Calculated properties

Task: estimate the r2SCAN result for TaGe (space group P4/nmm, tetragonal).
Answer: computed band gap E_g 0.00 eV

Q: What does HSE06 give for ordered Mg5.75Zn0.25SbAsN2 (space group P4/mmm, tetragonal)?
A: The computed band gap E_g is 1.63 eV.

Q: What does RPBE give for Rh2Cu2Zn2Ge (space group I4/mmm, tetragonal)?
A: The RPBE-calculated hydrogen adsorption energy ΔE_H* is -0.25 eV.

Task: estimate the r2SCAN+rVV10 result for MgAl2SiN4 (space group Pc, monoclinic).
Answer: magnetization M 0.00 μB/atom

Q: What does HSE06 give for V4O5 (space group I4/m, tetragonal)?
A: The site magnetic moment (max.) is 1.77 μB, the magnetisation μ_0M is 0.00 T and the energy of the lowest non-ferromagnetic order relative to the ferromagnetic state is -259 meV per magnetic atom.

Task: estimate the RPBE result for the (101) surface of NaNiSn (space group Pnma) (remark: relaxed again to a volume 9% larger than its try's).
Answer: RPBE-calculated oxygen adsorption energy ΔE_O* -0.05 eV, energy of adsorption of CO (GGA-RPBE) -1.60 eV and RPBE-calculated ΔE_ads(O) − ΔE_ads(CO) 1.55 eV

Task: estimate the r2SCAN result for Th2CoGe2 (space group C2/m, monoclinic).
Answer: G 45 GPa and elastic modulus (E) 116 GPa

Task: estimate the DFT (r2SCAN) result for PbNi2Re2TeO14 (space group P3, trigonal) (start: r²SCAN).
Answer: band gap of the r2SCAN starting point for G0W0 1.93 eV